Computed values

According to HSE, Hg₃AsTeBr in P3, #143 has a computed smallest valence-to-conduction band separation at the same k-point of 2.45 eV.